Simulation summary

1. LiCaSn (11-20) (P-6m2), 7.3 Å thick film: HSE06 (remark: doubtful: it includes the strain energy of another functional's geometry) E_surf 0.78 J m⁻²
2. Ag2CdGeSeTe3 (010) (Cm), 8.8 Å thick film: SevenNet-0 (machine-learned potential) E_surf 0.28 J m⁻²
3. Rh3Ni (110) (Pmmm), 10.8 Å thick film: PBEsol E_surf 2.36 J m⁻²
4. Ni5In3Sn2 (010) (Cmcm), 12.7 Å thick film: PET-OMat-S (machine-learned potential) E_surf 1.09 J m⁻²
5. cubic Rb3Bi (110), 9.5 Å thick film: HISS+SOC (remark: doubtful: it includes the strain energy of another functional's geometry) E_surf 0.22 J m⁻²
6. NiCu2Al (100) (I-4m2), 5.4 Å thick film: PBEsol E_surf 2.00 J m⁻²
7. NbIr2 (001) (I41/amd), 12.0 Å thick film: PBEsol E_surf 3.18 J m⁻²
8. TaPd (110) (P4/mmm), 7.9 Å thick film: r2SCAN E_surf 2.56 J m⁻²
9. MnCo5Ga2 (100) (I4/mmm), 10.0 Å thick film: GAM (remark: doubtful: it includes the strain energy of another functional's geometry) E_surf 1.97 J m⁻²
10. Ag2Al (Cm), (010) surface, 5.8 Å film: PET-MAD-S 1.6 (machine-learned potential) E_surf 1.06 J m⁻²
11. TaSiP (100) (P4/nmm), 6.8 Å thick film: HISS (remark: doubtful: it includes the strain energy of another functional's geometry) E_surf 2.36 J m⁻²
12. Mg3Zn3S5Se (010) (Cm), 11.8 Å thick film: HSE12 (remark: doubtful: it includes the strain energy of another functional's geometry) E_surf 0.55 J m⁻²